Computed values

Q: What does r2SCAN on HSE06 geometries give for a substitutional nitrogen impurity at the oxygen site adjacent to a substitutional strontium impurity at the zirconium site (N_O–Sr_Zr) in monoclinic zirconium oxide in P21/c (charge +2, spin 1/2, on the O site with 3 Zr at a mean 2.09 Å, about C1 symmetry, nucleus: Zr with 7 O at 2.01 to 2.32 Å and 1 N at 2.63 Å, 2.63 Å from the atom with the most spin) (remark: the isotropic part is numerically unsure by about 3 MHz; the isotropic part lacks core polarization; in a test radical the isotropic part was over 25% off the all-electron value)?
A: The isotropic ⁹¹Zr hyperfine coupling a is -9.45 MHz.